HISS predicts that an O vacancy near the interface of SiO₂ on the polar faces of GaN (6.1 Å into the amorphous SiO2 from interface 1, the Ga face, (0001), of GaN against SiO2, total charge +1, reaction: Si-H-Si → Si-Si + H on a nearby anion) (remark: one path at one site in one model; more than one step, with one saddle converged; the products have a lower arrangement; not checked against measurements) has a backward barrier of 0.79 eV. r²SCAN+rVV10 gives a two-Al-backed O dangling-bond trap near the amorphous Al₂O₃/single-layer MoS₂ interface (1.2 Å into the amorphous Al2O3 from interface 1, total charge 0, reaction: O-H → bare O + H on a nearby anion) (remark: one path at one site in one model; the end is hardly a minimum; not checked against measurements) a backward barrier of 0.02 eV and a ΔE = E_final − E_initial of 0.09 eV. HSE06-D3(BJ)//r²SCAN+rVV10 gives the etch step (*N)(*O)2Si(NH2) + HF(g) + HF(g) → (*N)(*O)2SiF + HF(g) + NH3(g) (HF replacing NH2, with a second HF as the proton's relay) on a-Si₂N₂O with coverages of 1.7 nm⁻² for NH₂, 3.4 nm⁻² for OH and 3.4 nm⁻² for NH (Si center, neighbors before reaction O (1.63 Å), O (1.64 Å), N (1.71 Å) and N (1.72 Å), scission of the 1.71 Å bond, 1.18 nm² cell) (remark: r2SCAN+rVV10 missed its lab check on barriers; a higher saddle may lie on the way; its edge-sharing tetrahedra may be unusually reactive; one patch of a glass that a learned potential made; one site of one small amorphous model; the saddle covers only a later part of the step; the saddle covers only part of the step; the surface is metastable, as it has a lower form) a reverse activation energy relative to the adsorbed products of 0.71 eV. HSE06-D3(BJ)//r²SCAN+rVV10 with a ωB97M-V cluster correction gives the etch step (*Ge)2Ge(OH)2 + H2O(g) + NH3(g) → (*Ge)Ge(OH)3 + *GeH + NH3(g) (H2O breaking the Ge-Ge back bond, with NH3 as the proton's relay; once the site has reacted with 1 H2O) on Ge(111), with one H on each top Ge atom (1.25 nm² cell) (remark: r2SCAN+rVV10 missed its lab check on barriers; a higher saddle may lie on the way; the saddle covers only a later part of the step; the saddle covers only part of the step) a reverse activation energy relative to the adsorbed products of 1.23 eV.